DFT results

According to SCAN+rVV10, cubic K₂HfPoO₆ (Fm3̄m) has a volume of 14 Å3/atom.
At the HSE06 level, tetragonal Pb₄CdTe₅ (I4/mmm) ((001) plane strained biaxially by +1%) shows a volume of 34 Å3/atom.